With r²SCAN, we obtain for the (010) InAl₂Sb₃ surface (Cc) (slab thickness = 6.7 Å) an electron affinity χ of 4.59 eV.
Calculations on the (100) YSc₄AlN₆ surface (C2/m) (slab thickness = 9.5 Å) with HISS yield an electron affinity χ of 1.89 eV.
With HSE, we obtain for the (11-20) surface of InGa4As2Sb3 (R3m) (8.5 Å film) an electron affinity χ of 3.70 eV.
Calculations on the (010) YScInN₃ surface (Pmmn) (slab thickness = 7.1 Å) with SCAN+rVV10 yield an electron affinity χ of 2.40 eV.
Calculations on the (110) surface of cadmium germanium nitride (CdGeN₂) (I4̄2d) (slab thickness = 8.6 Å) with vdW-DF-C09 yield an electron affinity χ of 4.56 eV.
Calculations on a sheet of In2Ga2Se5Te (Cm) (2 layers) with HSE06+D3(BJ) (remark: doubtful) yield an electron affinity χ of 5.90 eV.
Calculations on the (010) Ba₂CaMoO₆ surface (C2/m) (slab thickness = 5.9 Å) with GGA-PBEsol yield an electron affinity χ of 2.22 eV.
With r2SCAN+D3(BJ)-ATM, we obtain for neutral Se_{S} in a sheet of ordered In₀.₇₅Ga₀.₂₅Se₀.₇₅S₀.₂₅ (32-atom supercell) (remark: doubtful) an electron affinity χ of 4.27 eV.
Calculations on the (010) ordered In₀.₂Al₀.₈P₀.₈As₀.₂ surface (Imm2) (slab thickness = 7.9 Å) with HSEsol+SOC yield an electron affinity χ of 4.15 eV.
Calculations on the (100) KCd₂F₅ surface (Immm) (slab thickness = 7.0 Å) with GGA-PBEsol yield an electron affinity χ of 3.68 eV.
Calculations on an isolated sheet of ordered W₀.₅Mo₀.₅Te₂ (Cmm2) (3 ML) with HSE yield an electron affinity χ of 3.63 eV.
Calculations on a (100) surface slab of Rb₂NiH₄ (about 9 Å thick, orientation given in the ordered crystal's axes, with fluorine in place of the outermost hydrogen) with GGA-PBEsol yield an electron affinity χ of 2.63 eV.
With GGA-PBEsol, we obtain for the (110) TiSnS₄ surface (Imma) (slab thickness = 5.0 Å) an electron affinity χ of 5.29 eV.
Calculations on the (010) Li₂CaI₄ surface (C2/m) (slab thickness = 11.4 Å) with LDA yield an electron affinity χ of 2.83 eV.
Calculations on a (001) surface slab of yttria (Y₂O₃) (about 13 Å thick, with scandium in place of the outermost yttrium) with v2-sregTM yield an electron affinity χ of 2.11 eV.
With TM, we obtain for the (112̄0) Cs₂K₂HgSb₂ surface (R3̄m) (slab thickness = 12.2 Å) an electron affinity χ of 2.12 eV.